{"formula": "Na2PbMnP2O8", "sg": "P-3m1", "xc": "DFT-HSE06", "net magnetization [μB per atom]": 0.36}
{"formula": "CoRu₂Sb", "sg": "Fm3̄m, No. 225", "case": "+2% (111) biaxial strain", "xc": "v2-sregTM", "net magnetization [μB per atom]": 0.52}